Computed values

## Pt₃TeSSe₄ (space group Cm, monoclinic), at p = 2 GPa
DFT (LDA) results
DOS near EF (about ±0.2 eV): 0.248 states/eV per atom